DFT results

- IrFe2Mn (space group P4/mmm, No. 123): DFT (r2SCAN) partial DOS of Mn 3d states at EF per eV and Mn atom 0.17, partial DOS of Fe 3d states at EF per eV and Fe atom 0.61, partial DOS of Ir 5d states at EF per eV and Ir atom 0.25
- SnCuPtSc (space group F-43m, No. 216): DFT (r2SCAN) per-atom electron population of the occupied Sc(3d) states 2.0, centre of gravity of the occupied Sc 3d states with respect to the Fermi energy -2.59 eV, per-atom electron population of the occupied Pt(5d) states 9.1, centre of gravity of the occupied Pt 5d states with respect to the Fermi energy -3.82 eV, per-atom electron population of the occupied Cu(3d) states 9.8, centre of gravity of the occupied Cu 3d states with respect to the Fermi energy -3.29 eV